DFT results

tetragonal Ti2MnPt2CuAl2 (P-4m2, No. 115), neutral missing Cu atom (V_Cu), 32-atom supercell
functional: r2SCAN+SOC
density of states within about 0.4 eV of the Fermi energy: 0.326 states/eV per atom

orthorhombic TiTa2Mo (Immm, No. 71), Zr incorporated on the Ta sublattice (Zr_Ta), substitution level 1/18
functional: r2SCAN meta-GGA
density of states within about 0.4 eV of the Fermi energy: 1.108 states/eV per atom

rhombohedral Y2Ir3Zn (R-3m, No. 166), Mn incorporated on the Ir sublattice (Mn_Ir), substitution level 1/12
functional: r2SCAN meta-GGA
density of states within about 0.4 eV of the Fermi energy: 0.663 states/eV per atom
near-EF spin polarization: -6.16 %
net μ_spin per cell: 3.771 μB
maximum spin magnetic moment on a single atom: 3.692 μB

trigonal Ta4Al2CN (P-3m1, No. 164), neutral native N interstitial (N_i), 32-atom supercell
functional: r2SCAN+D3(BJ)
density of states within about 0.4 eV of the Fermi energy: 0.264 states/eV per atom

tetragonal Au12Cu3Zn (P4/mmm, No. 123)
functional: r2SCAN meta-GGA
remark: doubtful
density of states within about 0.4 eV of the Fermi energy: 0.309 states/eV per atom

tetragonal SrLaCo2O5 (P4/mmm, No. 123)
functional: r2SCAN+rVV10
density of states within about 0.4 eV of the Fermi energy: 0.493 states/eV per atom
near-EF spin polarization: -67.08 %
maximum spin magnetic moment on a single atom: 2.402 μB

Cu7Ge (Fm-3m)
functional: HSE06 hybrid DFT
remark: doubtful
density of states within about 0.4 eV of the Fermi energy: 0.228 states/eV per atom

hexagonal HfCu2Al (P63/mmc, No. 194)
functional: r2SCAN meta-GGA
density of states within about 0.4 eV of the Fermi energy: 0.334 states/eV per atom

La6RhZn2 (P-62m), neutral Rh interstitial, 27-atom cell
functional: r2SCAN meta-GGA
density of states within about 0.4 eV of the Fermi energy: 1.103 states/eV per atom

La2Ni2GeAs (P-6m2)
functional: HSE06 hybrid DFT
density of states within about 0.4 eV of the Fermi energy: 0.400 states/eV per atom

L12 TiIr3 (Pm-3m, No. 221), Pd incorporated on the Ir sublattice (Pd_Ir), substitution level 1/24
functional: r2SCAN+rVV10
density of states within about 0.4 eV of the Fermi energy: 0.687 states/eV per atom

BaPtSi3 (I4mm), Ag substituting for Pt, 1 in 5
functional: r2SCAN+rVV10
density of states within about 0.4 eV of the Fermi energy: 0.305 states/eV per atom

1T-vanadium disulfide (P-3m1, No. 164)
functional: DFT-LDA
density of states within about 0.4 eV of the Fermi energy: 0.671 states/eV per atom
near-EF spin polarization: 4.86 %
maximum spin magnetic moment on a single atom: 0.422 μB

CoNi6Ge (Amm2), far pair
functional: DFT-LDA
density of states within about 0.4 eV of the Fermi energy: 1.343 states/eV per atom
near-EF spin polarization: -41.47 %
net μ_spin per cell: 7.175 μB
maximum spin magnetic moment on a single atom: 1.676 μB

cubic Ba2MoCrO6 (Fm-3m, No. 225), Sc incorporated on the Mo sublattice (Sc_Mo), substitution level 1/4
functional: r2SCAN+rVV10
density of states within about 0.4 eV of the Fermi energy: 0.106 states/eV per atom
near-EF spin polarization: -69.00 %
net μ_spin per cell: 11 μB
maximum spin magnetic moment on a single atom: 2.439 μB

L21 Ni2CuSb, neutral missing Cu atom (V_Cu), 32-atom supercell
functional: r2SCAN meta-GGA
density of states within about 0.4 eV of the Fermi energy: 0.518 states/eV per atom

trigonal Pd25Ge9 (P-3, No. 147)
functional: DFT-LDA
density of states within about 0.4 eV of the Fermi energy: 0.440 states/eV per atom

monoclinic Ag10FeCu5 (Cm, No. 8), dopants on nearby sites
functional: DFT-LDA
density of states within about 0.4 eV of the Fermi energy: 0.382 states/eV per atom
near-EF spin polarization: -25.91 %
net μ_spin per cell: 5.372 μB
maximum spin magnetic moment on a single atom: 2.742 μB

monoclinic TaW3S2Se6 (Pm, No. 6), As incorporated on the Se sublattice (As_Se) (site 5 of 6), substitution level 1/12
functional: HSE06+D3(BJ)
density of states within about 0.4 eV of the Fermi energy: 0.279 states/eV per atom

tetragonal HfPd6In (P4/mmm, No. 123), neutral Pd-on-Hf antisite (Pd_Hf), 32-atom supercell
functional: PBEsol+SOC
density of states within about 0.4 eV of the Fermi energy: 0.707 states/eV per atom

tetragonal Zr2VMnGe2 (P-4m2, No. 115)
functional: r2SCAN meta-GGA
remark: doubtful
density of states within about 0.4 eV of the Fermi energy: 0.481 states/eV per atom
near-EF spin polarization: -1.56 %
maximum spin magnetic moment on a single atom: 3.356 μB

trigonal RuCo2Ni (P3m1, No. 156)
functional: DFT (PBEsol)
density of states within about 0.4 eV of the Fermi energy: 1.217 states/eV per atom
near-EF spin polarization: -20.97 %
maximum spin magnetic moment on a single atom: 1.694 μB

hexagonal Zr5Pb3Se (P63/mcm, No. 193)
functional: r2SCAN meta-GGA
density of states within about 0.4 eV of the Fermi energy: 0.474 states/eV per atom

A15 Mo3Si (Pm-3n)
functional: HSE06 hybrid DFT
density of states within about 0.4 eV of the Fermi energy: 0.386 states/eV per atom

cubic Ir2AuTe4 (Fd-3m, No. 227)
functional: BEEF-vdW
density of states within about 0.4 eV of the Fermi energy: 0.383 states/eV per atom

cubic Pd3Bi2S2 (I213, No. 199), neutral missing Bi atom (V_Bi), 28-atom supercell
functional: DFT (PBEsol)
density of states within about 0.4 eV of the Fermi energy: 0.326 states/eV per atom

rhombohedral TiTaCN (R3m, No. 160), neutral missing C atom (V_C), 28-atom supercell
functional: mTASK
density of states within about 0.4 eV of the Fermi energy: 0.337 states/eV per atom

HfMnIr2Co2Al2 (P-4m2), Ga substituting for Al (8-fold site), 1 in 8
functional: r2SCAN meta-GGA
density of states within about 0.4 eV of the Fermi energy: 0.250 states/eV per atom
near-EF spin polarization: 45.08 %
net μ_spin per cell: 20.19 μB
maximum spin magnetic moment on a single atom: 3.420 μB

rhombohedral Ag2RhCl6 (R-3, No. 148), neutral missing Cl atom (V_Cl), 36-atom supercell
functional: DFT-LDA
density of states within about 0.4 eV of the Fermi energy: 0.711 states/eV per atom

orthorhombic Y2IrNiZn (Imm2, No. 44)
functional: r2SCAN meta-GGA
density of states within about 0.4 eV of the Fermi energy: 0.587 states/eV per atom

Ba2RuIrGa6 (Fm-3m), Au substituting for Ru, 1 in 4
functional: MS-B86bl
density of states within about 0.4 eV of the Fermi energy: 0.375 states/eV per atom

hexagonal platinum (Pt) (P63/mmc, No. 194), (0001) slab, 11.5 Å thick film
functional: DFT (PBEsol)
density of states within about 0.4 eV of the Fermi energy: 1.658 states/eV per atom